Computed values

| crystal | space group | case | method | remark | result | experiment |
|---|---|---|---|---|---|---|
| Al3 Mo1 Ti4 | Cm, monoclinic | neutral Mo-on-Al antisite (MoAl) (next to 4 Al, 2 Mo and 6 Ti), 32-atom host supercell | DFT-HSE06 | - | density of states within about 0.4 eV of the Fermi level 0.570 states/eV per atom | - |
| Ag3 Cl5 F1 K1 | Amm2, orthorhombic | - | DFT-PBEsol | - | formation energy -0.9 eV/atom | - |
| As3 Ga7 N2 P2 | P1, triclinic | neutral P-on-N antisite (PN) (site 1 of 2), 28-atom supercell, referenced to the pure elements | rMS-RPBEl | doubtful: it includes the strain energy of another functional's geometry | formation energy -0.8 eV | - |
| Mo1 Rh2 Zr3 | P-3m1, trigonal | Pd substitutional on Rh (PdRh) (site 1 of 3), 1 of 12 replaced | DFT-HSE06 | - | substitution energy 0.9 eV | - |
| Ge1 La1 Pd1 Si1 | Amm2, orthorhombic | - | r2SCAN+SOC | doubtful: it includes the strain energy of another functional's geometry | formation energy -0.9 eV/atom | - |
| Lu1 O4 V1 | C2/c, monoclinic | Bi substitutional on vanadium (Bi_V), 1 of 4 replaced | DD-r2SCANH | - | calculated widest gap near the Fermi level 4.030 eV; calculated gap between filled and empty levels 4.030 eV | undoped Lu1 O4 V1 (I41/amd): band gap 3.8 eV (single crystal) |
| ordered Sn0.375Ge0.625Se0.125Te0.875 | P1, triclinic | neutral Sn vacancy (VSn) (site 1 of 3), 32-atom host supercell | DFT-PBEsol | - | mean outward shift of the defect site's first shell of neighbours -0.061 Å; largest shift of a host atom 0.500 Å | - |
| LiGaSi2O6 | C2/c | (001) surface, 7.4 Å film | DFT-HSE06 | - | electron affinity 3.4 eV | - |
| Ir1 O6 Sr4 | R-3c, rhombohedral | - | DFT-HSE06 | - | calculated widest gap near the Fermi level 2.349 eV; calculated gap between filled and empty levels 1.106 eV; largest spin moment on one atom 0.695 μB | - |
| Na1 Se1 | P63/mmc, hexagonal | (11-20)-oriented surface, d_slab = 11.6 Å | r2SCAN+SOC | doubtful: it includes the strain energy of another functional's geometry | surface energy 0.4 J/m2 | - |
| ordered GaTe0.5S0.5 | - | Zn substitutional on Ga (ZnGa) (next to 1 Ga and 3 Te) in a sheet, 1 of 18 replaced | DFT-PBEsol | doubtful | work function 4.9 eV | - |
| B1 Hf4 In2 N1 | P-3m1, trigonal | - | DFT-PBEsol | - | density of states within about 0.4 eV of the Fermi level 0.394 states/eV per atom | - |
| Co8 Fe1 Ni3 | P-31m, trigonal | (10-10)-oriented surface, d_slab = 3.7 Å | DFT-PBEsol | - | density of states within about 0.2 eV of the Fermi level 1.421 states/eV per atom; spin polarisation near the Fermi level -71.17 %; largest spin moment on one atom 2.461 μB | - |
| Ba2Au3AgGa4 | C222 | La substituting for Ba, 1 in 6 | DFT-PBEsol | - | lattice constant a 6.435 Å; lattice constant b 6.484 Å; lattice constant c 10.45 Å; mean distance from the doped site to its 18 nearest neighbours 3.490 Å; change in volume per atom -1.512 % | - |
| Sc1 Zn2 Zr1 | Cmcm, orthorhombic | (010)-oriented surface, d_slab = 9.3 Å | DFT-r2SCAN | - | density of states within about 0.2 eV of the Fermi level 0.973 states/eV per atom | - |
| wurtzite CdSe | P63mc, hexagonal | Si substitutional on Se (SiSe), 1 of 18 replaced | DFT-r2SCAN | doubtful | largest spin moment on one atom 0.589 μB | - |
| ordered Mg0.5Zn0.25Hg0.25Se | Cm, monoclinic | - | MS1 | doubtful: the cell isn't fully relaxed | mean electron effective mass 0.15 m_e | - |
| As1 Nb1 O5 | P4/n, tetragonal | (100)-oriented surface, d_slab = 6.6 Å | r2SCAN+D3(BJ)-ATM+SOC | - | calculated band gap 3.4 eV | - |
| Ca1 Sn1 Sr2 Te4 | P2/m, monoclinic | - | DFT-r2SCAN | - | volume 35 Å³/atom | - |
| O3 Sn1 Zr1 | P4mm, tetragonal | - | DFT (LDA) | - | hole mass (harmonic mean over directions) 0.508 m_e | - |
| Be1 Mg1 P4 Sn2 | I-4, tetragonal | In substitutional on Mg (InMg), 1 of 4 replaced | DFT-HSE06 | - | calculated widest gap near the Fermi level 1.714 eV; calculated gap between filled and empty levels 0.000 eV | - |
| Ge3 Hf1 La2 Rh4 | P-4m2, tetragonal | neutral Hf self-interstitial (Hf_i), 30-atom supercell, referenced to the pure elements | DFT-r2SCAN | - | formation energy 3.3 eV | - |
| Ta7V6 | R-3m | (10-11) surface, 12.9 Å film | DFT-r2SCAN | - | surface energy 2.8 J/m2 | - |
| TlCrVI6 | P312 | (11-20) surface, 7.1 Å film | DFT (LDA) | - | calculated band gap 0.0 eV | - |
| C1 N3 Zr4 | P-1, triclinic | P substitutional on C (PC), 1 of 4 replaced | DFT-r2SCAN | - | substitution energy 1.4 eV | - |
| Cr1 P1 Pd1 | P-62m, hexagonal | - | DFT-r2SCAN | - | density of states within about 0.2 eV of the Fermi level 0.223 states/eV per atom; spin polarisation near the Fermi level -2.11 %; largest spin moment on one atom 3.372 μB | - |
| Au4 In3 Sb1 | Pmm2, orthorhombic | - | DFT-HSE06 | doubtful: it relaxed to a cell whose proportions differ from the given one's by over 8% | calculated band gap 0.0 eV | - |
| Cs1 Rh1 Se2 | P-3m1, trigonal | (11-20)-oriented surface, d_slab = 7.7 Å | DFT-HSE06 | - | calculated band gap 1.3 eV | - |
| Ag1 Hf1 Zr2 | P4/mmm, tetragonal | (110)-oriented surface, d_slab = 6.7 Å | SevenNet-0 (machine-learned potential) | - | surface energy 1.3 J/m2 | - |
| β-GaS | - | Mo substitutional on S (MoS), 1 of 16 replaced | PBE0 | doubtful | calculated widest gap near the Fermi level 0.201 eV; calculated gap between filled and empty levels 0.000 eV | undoped GaS (P63/mmc): band gap 2.5 eV |
| I6 Pb1 Th1 | P-31c, trigonal | Cl substitutional on I (ClI), 1 of 24 replaced | DFT-HSE06 | doubtful: it includes the strain energy of another functional's geometry | substitution energy -0.9 eV | - |
| MgCd4O5 | I-4 | (100) surface, 3.9 Å film | HSE03 | - | calculated band gap 1.7 eV | - |